DFT results

Ti segregant at the N-terminated Rh(111)/WC-type TaN(0001) coincidence interface, one solute atom per 1.00 nm², matched at 16:13 surface cells, rotated by 13.9°, TaN strained by 1.5% and 1.5% / RPBE (remark: the same calculation in r2SCAN missed its lab check; an idealized interface, with no sites tried inside the TaN; the fracture surfaces are metastable) / change in Griffith work of interfacial separation per solute atom (Rice-Wang, negative if embrittling), solute on the rhodium fracture surface 0.82 eV
Zn2SnO4 (P4122) with Al replacing 12.5% of the Zn atoms, i.e. 3.1×10²¹ Al atoms per cm³, periodic array of neutral dopants, site beside 6 O, at the undoped r2SCAN lattice, no spin-orbit coupling / r2SCAN (remark: not checked against measurements) / ΔEC on doping (host-core aligned) -0.178 eV / fraction of spectral weight preserved at the conduction band edge 99 % / percentage contribution of aluminum to the conduction band minimum (CBM) 2.2 %
hydroxylated (101) face of α-cristobalite SiO2 with 4.9 OH nm⁻² present as single silanols, band of the Si-O stretch of OH bonded to Si (mixed with the bend of OH bonded to Si; motion of the slab's own bonds; the lower in wavenumber of 2 such; one mode per cell) at the reacting site after the step Hf-O-H* + ZrCl4 → Hf-O-ZrCl3* + HCl (earlier: HfCl4 binds at O-H and loses Cl as HCl, then H2O replaces the grafted group's Cl with OH, releasing HCl (three times)), 1.6 nm² cell / rev-vdW-DF2 (remark: not checked against measurements; the product may have lower forms) / IR band intensity per simulation cell (electric field along the surface normal) 0.2 km/mol
Si2N2O (space group Cmc21), Al on Si's site next to O on N's site, charge -1, spin 1/2, about C1 symmetry / PBEsol on HSE06 geometries (remark: this charge is never the stable one) / net unpaired spin on all aluminum atoms combined 0.00 electrons / net unpaired spin on all nitrogen atoms combined 0.22 electrons / net unpaired spin on all oxygen atoms combined 0.14 electrons / net unpaired spin on all silicon atoms combined 0.63 electrons
ZrAl (space group Cmcm), interstitial N next to a vacancy of Al, in a hole beside the vacant site / RPBE + defect scattering theory (remark: not checked against measurements) / direction-averaged residual resistivity per atomic percent in the dilute limit 33.1 μΩ cm per at.%
Zn4SeS3 (space group P-43m), interstitial Ta, an ordered alloy / r2SCAN / closest tantalum–sulfur distance, charge state +5 2.28 angstrom / closest tantalum–sulfur distance, charge state +3 2.59 angstrom / closest tantalum–sulfur distance, charge state +2 2.67 angstrom / closest tantalum–zinc distance, charge state +1 2.47 angstrom / closest tantalum–sulfur distance, charge state -1 2.47 angstrom
reaction Ni(iPr-dad)* → Ni(CH3CH(CH3)NCHCHNC(CH3)CH3)* + H* on Al-terminated Ni2Al3(10-11), iPr-dad: 1,4-diisopropyl-1,4-diazabutadiene / rev-vdW-DF2 (remark: this method missed its lab check) / forward barrier Ea,fwd, referenced to the adsorbed reactant 0.89 eV
reaction Hf(CH3O)(MeCp)2(CH3)* → Hf(CH3O)(MeCp)(CH3)* + (MeCp)* on Si-terminated HfSi(210) (axes b < c < a) / optB88-vdW//rev-vdW-DF2 (remark: this method puts whole depositions too far uphill) / reaction energy with each species adsorbed separately -1.06 eV
non-crystalline In-Ga oxide of metal composition In:Ga = 1:5, Ga atom (bonded to 5 O; to 4 O without the defect; 3.67 Å from the defect) at an O vacancy holding one H (charge +1; as H on metal; the missing O was bonded to 1 In and 2 Ga; nearest metals Ga at 1.8 Å, In at 2.3 Å, Ga at 3.0 Å, Ga at 3.6 Å and Ga at 3.7 Å) / r2SCAN (remark: such values missed their lab check; a learned potential made the glass; includes a lasting rearrangement of the glass) / nuclear quadrupole coupling constant C_Q of ⁷¹Ga -13.6 MHz / asymmetry parameter η of the electric field gradient tensor 0.76
Mg-doped SiGe (F-43m, 3.7×10²⁰ cm⁻³, 1.56% of Ge sites substituted), ordered alloy, periodic array of neutral dopants, at the undoped r2SCAN lattice, no spin-orbit coupling / LAK on r2SCAN geometries (remark: not checked against measurements; its carriers are neither clearly free nor bound) / Ec(L) − E_CBM in the undoped host 0.451 eV / doping shift ΔEL − ΔEc of the CB valley at L relative to the band edge -0.005 eV
cubic GaAs, cobalt on the gallium site (Co_Ga), charge -1, spin 3/2, about Td symmetry, nucleus: As with 4 Ga at 2.45 to 2.46 Å, 6.18 Å from the atom with the most spin, mean of 12 alike / HSE06 (remark: the isotropic part lacks core polarization; in a test radical the isotropic part was over 25% off the all-electron value) / smallest-magnitude principal value of the ⁷⁵As hyperfine tensor 5.56 MHz / intermediate-magnitude principal value of the ⁷⁵As hyperfine tensor 5.69 MHz / ⁷⁵As hyperfine principal component Azz (largest in magnitude) 8.18 MHz
cation-codoped polar orthorhombic ZrO2 containing Y (6.25% of cation sites) and W (3.12% of cation sites), stress-free, one quasi-random Zr29Y2WO64 cell / PBEsol (remark: not checked against measurements) / a-axis lattice constant 5.266 angstrom / cell length b 5.063 angstrom / lattice constant c 5.084 angstrom